Computed values

According to r2SCAN shifted to the HSE06 gap, CsTl2LaF6 [R3] has a real part of the refractive index at 589 nm with the electric field perpendicular to c of 1.67 and a refractive index along the c axis at 589 nm of 1.68.
At the r2SCAN+rVV10 shifted to the HSE06 gap level, YAtCl2 [C2/m] shows a refractive index at 589 nm for light polarized at 40° to a of 1.89, a refractive index at 589 nm at 50° to the c axis of 2.04 and a real part of the refractive index for E ∥ b at 589 nm of 2.04.
According to r2SCAN+rVV10 shifted to the HSE06 gap, SrGa2Cl8 [P2/c] has a refractive index at 589 nm for light polarized at 5° to a of 1.72, a n(589 nm) nearly ⊥ ab of 1.73 and a real part of the refractive index for E ∥ b at 589 nm of 1.74.
According to r2SCAN+rVV10 shifted to the HSE06 gap, C8H18N10S2 [P-1] has a refractive index at 589 nm at 34° to the c axis of 1.63, a n (λ = 589 nm, E at 17° to b) of 1.75 and a refractive index at 589 nm for light polarized at 37° to a of 2.16.
At the r2SCAN shifted to the HSE06 gap level, CsTlCuF6 [Imma] shows an index of refraction along a at a wavelength of 589 nm of 1.62, a real part of the refractive index for E ∥ b at 589 nm of 1.56 and a refractive index along the c axis at 589 nm of 1.59.
According to r2SCAN+rVV10 shifted to the HSE06 gap, FrCuCl6 [P-1] has a n (λ = 589 nm, E at 19° to b) of 1.64, a refractive index at 589 nm at 46° to the c axis of 2.11 and a refractive index at 589 nm for light polarized at 44° to a of 2.31.
According to r2SCAN shifted to the HSE06 gap, LiYbP4O12 [C2/c] has a real part of the refractive index for E ∥ b at 589 nm of 1.54, a refractive index at 589 nm nearly parallel to a* of 1.55 and a refractive index at 589 nm at 9° to the c axis of 1.57.
According to r2SCAN shifted to the HSE06 gap, Ca3NpN4 [I4/mmm] has a real part of the refractive index at 589 nm with the electric field perpendicular to c of 2.73 and a refractive index along the c axis at 589 nm of 2.61.
At the r2SCAN+rVV10 shifted to the HSE06 gap level, C12H21CuN2Si [P-1] shows a refractive index at 589 nm for light polarized at 44° to a of 1.64, a n (λ = 589 nm, E at 19° to b) of 1.78 and a refractive index at 589 nm at 37° to the c axis of 1.88.
According to r2SCAN+rVV10 shifted to the HSE06 gap, C19H12O2S2 [C2/c] has a real part of the refractive index for E ∥ b at 589 nm of 1.80, a refractive index at 589 nm for light polarized at 31° to a of 2.09 and a refractive index at 589 nm at 50° to the c axis of 2.35.
According to r2SCAN+rVV10 shifted to the HSE06 gap, C8H18Cl4Si2 [P-1] has a refractive index at 589 nm at 22° to the c axis of 1.67, a n (λ = 589 nm, E at 17° to b) of 1.68 and a refractive index at 589 nm nearly parallel to a* of 1.70.
According to r2SCAN shifted to the HSE06 gap, PbZnUO5 [C2/c] has a refractive index at 589 nm at 10° to the c axis of 2.10, a real part of the refractive index for E ∥ b at 589 nm of 2.19 and a refractive index at 589 nm nearly parallel to a* of 2.25.